Simulation summary

According to PBE, Li$_2$NbO$_6$Ta in C2 has a directional harmonic mean hole mass ⟨1/m$_h$*⟩⁻¹ of 1.487 m₀. At the r2SCAN level, Nb$_2$O$_5$Rb in Cmmm (-0.75% isotropic strain within the (001) plane) shows a maximum distance from Nb to its first-shell neighbors of 2.137 Å and a strain along the (001) plane normal of 0.151 %.